First-principles data

first intermediate in the cleavage of the Al–N bond of the AlN cluster model AlF2(H2O)-NHAl(OH)2(H2O) by HF2⁻ in water, 3 further explicit waters, etchant at 1 mol/L, a path on which the metal first binds the new group; at this point: with the bond whole and a new group other than water on the metal
functional: ωB97M-V/SMD//B3LYP-D4
WBI of the Al–N bond to the leaving group: 0.44
intrinsic atomic orbital (IAO) charge on the Al center: 1.57 e
IAO partial charge of the leaving nitrogen atom: -1.06 e

first intermediate in the cleavage of the Al–N bond of the AlN cluster model AlCl2(H2O)-NHAl(OH)2(H2O) by HF2⁻ in water, 3 further explicit waters, etchant at 1 mol/L, a path on which the metal first binds the new group; at this point: with the bond whole and a new group other than water on the metal
functional: ωB97M-V/SMD//B3LYP-D4
WBI of the Al–N bond to the leaving group: 0.39
intrinsic atomic orbital (IAO) charge on the Al center: 1.23 e
IAO partial charge of the leaving nitrogen atom: -1.04 e
Al–F Wiberg index for the newly created bond: 0.41

the intermediate in the aqueous cleavage of the Al-N bond of AlCl2(H2O)-NHAl(OH)2(H2O) (a cluster model of AlN) by HF with H3O⁺, 3 further explicit waters, etchant at 1 mol/L, its parts already together, a path on which the metal first binds the new group; at this point: with the bond whole and a new group other than water on the metal
functional: ωB97M-V/SMD//B3LYP-D4
WBI of the Al–N bond to the leaving group: 0.45
intrinsic atomic orbital (IAO) charge on the Al center: 1.23 e
IAO partial charge of the leaving nitrogen atom: -1.02 e
Al–F Wiberg index for the newly created bond: 0.40

transition state in the aqueous cleavage of the Al-N bond of Al(NH2)2(NH3)-NHAl(NH2)2(NH3) (a cluster model of AlN) by HCl, 3 further explicit waters, etchant at 1 mol/L, its parts already together, direct path with no adduct; at this point: Al-Cl forms and Al-N breaks
functional: ωB97M-V/SMD//B3LYP-D4
WBI of the Al–N bond to the leaving group: 0.13
intrinsic atomic orbital (IAO) charge on the Al center: 1.29 e
IAO partial charge of the leaving nitrogen atom: -1.05 e
Wiberg bond index of the forming Al–Cl bond: 0.53